thermal ALD of Ru on Ru(0001) from Ru(C6H6)(chd), then NH3, then H2, doses: 10 Pa for 2 s then 100 Pa for 10 s then 100 Pa for 10 s, with 5 s purges, chd: 1,3-cyclohexadiene
functional: a mean-field microkinetic model on rev-vdW-DF2 (worse than guessing on published processes)
remark: this model missed its lab check; the model has no sink for the precursor's carbon, so any that stays limits growth; no growth of Ru, with solid C favoured; that may be false, as this functional puts deposition too far uphill; a gap in growth may be false, as a full layer can jam in the model
net Ru growth per cycle at 200 °C: 0.00 atoms/nm²
net Ru growth per cycle at 300 °C: 0.027 atoms/nm²